Sr2Au6InAl (space group C2/m, monoclinic) was studied in DFT (r2SCAN), where its reflectivity at 450 nm equals 64 %, its reflectivity at 550 nm equals 64 %, its reflectivity at 633 nm equals 66 % and its reflectivity at 650 nm equals 67 %.